Computed values

When Mn2Co2N (space group P4/mmm) (-2% biaxial strain parallel to (110)) is calculated with WC, the density of states within about 0.2 eV of the Fermi level is 1.346 states/eV per atom, the spin polarisation near the Fermi level is 19.99 % and the largest spin moment on one atom is 1.605 μB.
When WReS4 (space group P-6m2) (at 3 GPa) is calculated with LDA, the density of states within about 0.2 eV of the Fermi level is 0.547 states/eV per atom and the largest spin moment on one atom is 0.000 μB.
When a freestanding sheet of Ta2PdS6 (biaxial in-plane strain ε = +1.5%) is calculated with WC, the density of states within about 0.2 eV of the Fermi level is 0.144 states/eV per atom.
When TiTaN2 (space group P4/mmm) (+1% biaxial strain parallel to (001)) is calculated with GGA-PBEsol, the density of states within about 0.2 eV of the Fermi level is 0.452 states/eV per atom and the mean in-plane stress, positive in tension is 7.305 GPa.
We ran r2SCAN+rVV10 on β-brass (ZnCu) (space group Pm-3m) and found that its density of states within about 0.2 eV of the Fermi level is 0.234 states/eV per atom and its mean Fermi velocity is 13.46 10⁵ m/s.
When InGaTe3 (space group C2/m) is calculated with r2SCAN+D4 (remark: doubtful), the density of states within about 0.2 eV of the Fermi level is 0.123 states/eV per atom.
We ran MS2 on rock-salt ZrO (space group Fm-3m) and found that its density of states within about 0.2 eV of the Fermi level is 0.486 states/eV per atom.
We ran r2SCAN+rVV10 on NbPtSe2Te2 (space group P2/m) and found that its density of states within about 0.2 eV of the Fermi level is 0.601 states/eV per atom.
We ran r²SCAN on Pb5Si3C2 (space group Cm) and found that its density of states within about 0.2 eV of the Fermi level is 0.351 states/eV per atom.
When WMo2Al (space group Ama2) (+2.4% uniaxial strain along [001]) is calculated with LDA+SOC, the density of states within about 0.2 eV of the Fermi level is 0.460 states/eV per atom.
We ran LDA on GaBNAs (space group P3m1) and found that its density of states within about 0.2 eV of the Fermi level is 0.215 states/eV per atom.
We ran LDA on Ba2TiMoO6 (space group Fm-3m) and found that its density of states within about 0.2 eV of the Fermi level is 0.349 states/eV per atom.
When LaAl4 (space group I4/mmm) is calculated with GGA-PBE, the density of states within about 0.2 eV of the Fermi level is 0.506 states/eV per atom.
When ZrVCSn (space group P3m1) is calculated with GGA-PBEsol, the density of states within about 0.2 eV of the Fermi level is 1.155 states/eV per atom and the mean Fermi velocity is 1.945 10⁵ m/s.
When Ni3Sn (space group Pmmn) is calculated with BLYP (remark: doubtful), the density of states within about 0.2 eV of the Fermi level is 0.746 states/eV per atom.
We ran LDA on Ge2Ga2Se5 (space group P-3m1) and found that its density of states within about 0.2 eV of the Fermi level is 0.189 states/eV per atom, its elastic constant C11 is 68.46 GPa, its elastic constant C12 is 75.28 GPa, its elastic constant C13 is 21.35 GPa, its elastic constant C33 is 45.49 GPa and its elastic constant C44 is 3.45 GPa.
When TeSe (space group F-43m) is calculated with GGA-PBEsol, the density of states within about 0.2 eV of the Fermi level is 0.956 states/eV per atom, the mean Fermi velocity is 4.735 10⁵ m/s and the energy relative to the C2 structure is 509.5 meV/atom.
When Mo2PS2 (space group R-3m) is calculated with vdW-DF-cx, the density of states within about 0.2 eV of the Fermi level is 0.643 states/eV per atom.
We ran LDA on InScMn2O6 (space group P-3m1) (FM ordering) and found that its density of states within about 0.2 eV of the Fermi level is 0.155 states/eV per atom, its spin polarisation near the Fermi level is -34.89 % and its largest spin moment on one atom is 3.052 μB.
We ran MS2 on CaAu2Si2 (space group I4/mmm) and found that its density of states within about 0.2 eV of the Fermi level is 0.272 states/eV per atom.
When InBAsSb (space group Pmm2) (-0.5% biaxial strain parallel to (001)) is calculated with GGA-PBEsol, the density of states within about 0.2 eV of the Fermi level is 0.433 states/eV per atom, the mean Fermi velocity is 6.499 10⁵ m/s, the energy relative to the unstrained cell is 0.404 meV/atom and the mean in-plane stress, positive in tension is -0.494 GPa.
When CoAg (space group P-6m2) is calculated with SCAN, the density of states within about 0.2 eV of the Fermi level is 0.468 states/eV per atom, the mean Fermi velocity is 5.888 10⁵ m/s, the spin polarisation near the Fermi level is -46.31 % and the largest spin moment on one atom is 2.008 μB.
We ran optB88-vdW on Ti2NbCN2 (space group P-3m1) (remark: doubtful: the k-mesh, or the interpolation on it, may be too coarse) and found that its density of states within about 0.2 eV of the Fermi level is 0.368 states/eV per atom.
We ran GGA-PBEsol on TaWTiN3 (space group P-6) (remark: doubtful) and found that its density of states within about 0.2 eV of the Fermi level is 0.130 states/eV per atom.
When Ag2CuAl (space group P3m1) (in the Ag2CuSn lattice) is calculated with RPBE, the density of states within about 0.2 eV of the Fermi level is 0.305 states/eV per atom and the mean Fermi velocity is 8.326 10⁵ m/s.
We ran GGA-PBE on Cd4S3Se (space group C2/m) and found that its density of states within about 0.2 eV of the Fermi level is 0.061 states/eV per atom.
We ran rSCAN on ε-Ti2N (-2.4% biaxial strain parallel to (001)) and found that its density of states within about 0.2 eV of the Fermi level is 0.460 states/eV per atom.
We ran LDA on La2Ag4ZnGa (space group R-3m) and found that its density of states within about 0.2 eV of the Fermi level is 0.522 states/eV per atom.
When TiVGe4 (space group F222) (-0.8% biaxial strain parallel to (001)) is calculated with LDA, the density of states within about 0.2 eV of the Fermi level is 0.391 states/eV per atom and the mean in-plane stress, positive in tension is -2.073 GPa.
We ran LDA on Sc4CdPb (space group P-6m2) (uniaxial strain ε = +2% along [1-100]) and found that its density of states within about 0.2 eV of the Fermi level is 1.403 states/eV per atom.
We ran vdW-DF2 on IrRhCo2 (space group R-3m) (shear strain of +1.5% between the [0001] and [1-100] directions) and found that its density of states within about 0.2 eV of the Fermi level is 1.579 states/eV per atom, its mean Fermi velocity is 3.104 10⁵ m/s, its spin polarisation near the Fermi level is -32.78 %, its largest spin moment on one atom is 1.878 μB, its energy relative to the unstrained cell is 0.644 meV/atom and its shear stress is 1.009 GPa.
We ran LDA on LiPbTiH6 (space group F-43m) and found that its density of states within about 0.2 eV of the Fermi level is 0.442 states/eV per atom and its largest spin moment on one atom is 0.051 μB.